DFT results

With PBE, we obtain for Mo3P in I-42m (under biaxial strain of +1% in the (001) plane, other dimensions fixed) a density of states within about 0.4 eV of the Fermi level of 0.734 states/eV per atom, an energy relative to the unstrained cell of 4.818 meV/atom and a mean in-plane stress, positive in tension of 5.494 GPa.

With PBE, we obtain for Li6In5Sn in P3m1 a density of states within about 0.4 eV of the Fermi level of 0.337 states/eV per atom.

With LDA, we obtain for VW3S7Se in P3m1 (-2.4% (0001) biaxial strain) a density of states within about 0.4 eV of the Fermi level of 0.222 states/eV per atom and a largest spin moment on one atom of 0.001 μB.

With PW91, we obtain for Ta3Si3C5 in Cm (+3% (001) biaxial strain) a density of states within about 0.4 eV of the Fermi level of 0.225 states/eV per atom.

With rSCAN, we obtain for In5Bi3 in I4/mcm (at 4 GPa) a density of states within about 0.4 eV of the Fermi level of 0.430 states/eV per atom.

With GFN1-xTB (tight binding), we obtain for InB5N3As3 in Cm a density of states within about 0.4 eV of the Fermi level of 0.215 states/eV per atom, a shear modulus (Hill average) of 55.55 GPa and a Young's modulus (Hill average) of 145.3 GPa.

Calculations on Cd3S2Se in P2/m (-0.8% (001) biaxial strain) with PBE+rVV10L yield a density of states within about 0.4 eV of the Fermi level of 0.094 states/eV per atom.

With PBEsol, we obtain for VNbTaN3 in P3m1 a density of states within about 0.4 eV of the Fermi level of 0.151 states/eV per atom.

Calculations on NiCo2Si6 in Cmcm with PBEsol yield a density of states within about 0.4 eV of the Fermi level of 0.258 states/eV per atom and an energy relative to the I4/mmm order of -3.252 meV/atom.

With PBE, we obtain for Co2Ge in Pnma (+2% (010) biaxial strain) a density of states within about 0.4 eV of the Fermi level of 1.054 states/eV per atom, a spin polarisation near the Fermi level of -23.31 % and a largest spin moment on one atom of 0.624 μB.

With WC, we obtain for Pt7Co6Fe in P4/mmm (at p = 10 GPa) a density of states within about 0.4 eV of the Fermi level of 1.141 states/eV per atom, a spin polarisation near the Fermi level of -52.19 % and a largest spin moment on one atom of 2.885 μB.

With rSCAN, we obtain for Mn2CdO3 in C2/m (spin-unpolarized) a density of states within about 0.4 eV of the Fermi level of 1.035 states/eV per atom.

Calculations on La5Sn3 in P63/mcm with r2SCAN yield a density of states within about 0.4 eV of the Fermi level of 0.892 states/eV per atom.

With r2SCAN, we obtain for NbPbO3 in I4/m a density of states within about 0.4 eV of the Fermi level of 0.269 states/eV per atom.

With LDA, we obtain for SnIn7Cu4 in P-43m (at the lattice parameters of Au4In7Sn) a density of states within about 0.4 eV of the Fermi level of 0.379 states/eV per atom.

Calculations on Rh4PdNiS8 in F-43m (at p = 6 GPa) with PBE yield a density of states within about 0.4 eV of the Fermi level of 0.577 states/eV per atom.

Calculations on CoAg2Al3 in P3m1 (spins alternating (10-10) planes) with PBEsol yield a density of states within about 0.4 eV of the Fermi level of 0.592 states/eV per atom, a largest spin moment on one atom of 0.000 μB and an energy relative to the ferromagnetic start of 23.99 meV per Co atom.

Calculations on Pb2Ag5O6 in P-31m (+6.75% [0001]/[11-20] shear strain) with r2SCAN yield a density of states within about 0.4 eV of the Fermi level of 0.097 states/eV per atom, an energy relative to the unstrained cell of 2.021 meV/atom and a shear stress of 0.635 GPa.

With SCAN, we obtain for WHf3O8 in Cmmm (-1.5% (001) biaxial strain) (remark: doubtful) a density of states within about 0.4 eV of the Fermi level of 0.501 states/eV per atom.

Calculations on Sn2CoFe in P2/m with r2SCAN yield a density of states within about 0.4 eV of the Fermi level of 0.699 states/eV per atom, a spin polarisation near the Fermi level of -32.60 % and a largest spin moment on one atom of 2.562 μB.

With WC, we obtain for Co3Ru2Si10 in I4/mmm a density of states within about 0.4 eV of the Fermi level of 0.400 states/eV per atom.

With PBE, we obtain for Ga3In3N4Sb2 in P3m1 a density of states within about 0.4 eV of the Fermi level of 0.247 states/eV per atom.

Calculations on Ti5HfSi6 in Pmmm (at p = 5 GPa) with rSCAN yield a density of states within about 0.4 eV of the Fermi level of 0.517 states/eV per atom.

Calculations on Cu2AsCl in P-6m2 with PBE+D3(BJ) yield a density of states within about 0.4 eV of the Fermi level of 0.278 states/eV per atom.